compound	system	theory	remark	quadrupole coupling C_Q of ¹⁷O [MHz]
In-Ga-Zn oxide (amorphous, 3:1:1 metal atomic ratio)	O atom (bonded to 2 In, 1 Ga and 1 Zn at 1.91 to 2.21 Å), defect-free, quenched sample 5	HSE06 on r2SCAN geometries	such values missed their lab check; a learned potential made the glass	3.22